Q: What does optB88-vdW give for the neutral point defect Zn(Te) (site 1 of 2) in monoclinic S₅Te₂Zn₇ [Cm] (28-atom supercell, elemental reference states) (remark: doubtful: it includes the strain energy of another functional's geometry)?
A: The defect formation enthalpy ΔHf is 3.51 eV.

Task: estimate the vdW-DF-cx result for the neutral point defect Va(Zr) in tetragonal InNScZr₂ [P4/mmm] (30-atom supercell, elemental reference states) (remark: doubtful: it includes the strain energy of another functional's geometry).
Answer: defect formation enthalpy ΔHf 1.89 eV

Q: What does r2SCAN give for a neutral Cl interstitial in CsFeCl4 [Pnma] (24-atom cell, from the pure elements)?
A: The defect formation enthalpy ΔHf is 0.46 eV.

Task: estimate the PBEsol result for the neutral point defect Nᵢ in hexagonal Hf₉O₃Re₄ [P6₃/mmc] (32-atom supercell, elemental reference states) (remark: doubtful: a label or description may not fit the structure that was computed).
Answer: defect formation enthalpy ΔHf -3.65 eV

Q: What does r²SCAN+rVV10+SOC give for a neutral Se vacancy in Ta3WS6Se2 [Imm2] (24-atom cell, from the pure elements) (remark: doubtful: it includes the strain energy of another functional's geometry)?
A: The defect formation enthalpy ΔHf is 2.27 eV.

Q: What does rev-vdW-DF2 give for a neutral Sn vacancy in WSn3S4Se4 [R3m] (48-atom cell, from the pure elements) (remark: doubtful: it includes the strain energy of another functional's geometry)?
A: The defect formation enthalpy ΔHf is 2.42 eV.

Task: estimate the PBEsol result for the neutral point defect Va(Al) (site 1 of 2) in orthorhombic Al₃MnV₁₂ [Pmmm] (32-atom supercell, elemental reference states).
Answer: defect formation enthalpy ΔHf 3.84 eV

Task: estimate the HSE06 result for a neutral Ge vacancy (5-fold site) in La3Pt4Ge4 [Immm] (33-atom cell, from the pure elements) (remark: doubtful: it includes the strain energy of another functional's geometry).
Answer: defect formation enthalpy ΔHf 2.40 eV

Task: estimate the SevenNet-0 (machine-learned potential) result for the neutral point defect Va(Se) in rhombohedral CrCsSe₂ [R3̄m] (52-atom supercell, elemental reference states).
Answer: defect formation enthalpy ΔHf 2.06 eV

Q: What does HSE06 give for the neutral point defect Mg(Cd) (site 1 of 5) in monoclinic Cd₅Mg₂STe₆ [Cm] (28-atom supercell, elemental reference states) (remark: doubtful: it includes the strain energy of another functional's geometry)?
A: The defect formation enthalpy ΔHf is -1.13 eV.

Task: estimate the r2SCAN result for the neutral point defect Va(Ga) (next to 4 Ga, 6 Ti and 2 V) in orthorhombic Ga₆Ti₅V [Immm] (36-atom supercell, elemental reference states).
Answer: defect formation enthalpy ΔHf 2.55 eV

Q: What does PET-OMat-S (machine-learned potential) give for the neutral point defect Va(Zr) in tetragonal As₄CaLi₂Zr [P4mm] (32-atom supercell, elemental reference states)?
A: The defect formation enthalpy ΔHf is 4.33 eV.

Q: What does HSE06 give for the neutral point defect Va(In) in monoclinic AlCu₂InO₄ [C2/m] (32-atom supercell, elemental reference states) (remark: doubtful: it includes the strain energy of another functional's geometry)?
A: The defect formation enthalpy ΔHf is 5.73 eV.

Q: What does PBEsol give for the neutral point defect Va(Te) (site 2 of 3) in orthorhombic SSeTe₆Zn₈ [Pmm2] (32-atom supercell, elemental reference states)?
A: The defect formation enthalpy ΔHf is 2.91 eV.

Task: estimate the LDA result for the neutral point defect Se(Pb) (next to 4 S and 2 Te) in monoclinic Pb₈S₅SeTe₂ [P2/m] (32-atom supercell, elemental reference states) (remark: doubtful: it includes the strain energy of another functional's geometry).
Answer: defect formation enthalpy ΔHf 1.86 eV

Q: What does SevenNet-0 (machine-learned potential) give for the neutral point defect Va(Na) in hexagonal NaO₂Tl [P6₃/mmc] (32-atom supercell, elemental reference states)?
A: The defect formation enthalpy ΔHf is 2.92 eV.